Simulation summary

Crystal & Case & Theory & Remark & Metastable transition level above valence band (+1/0) [eV] & Metastable transition level above valence band (0/-1) [eV] \\
\hline
rhombohedral perovskite LaAlO$_{3}$ & ($\mathrm{Mg_{Al}}$ + $\mathrm{V_{Al}}$) complex & DFT (r2SCAN) & the host may rearrange around Mg_Al–v_Al(0); a level of Mg_Al–v_Al may be missing & -0.21 & 0.47 \\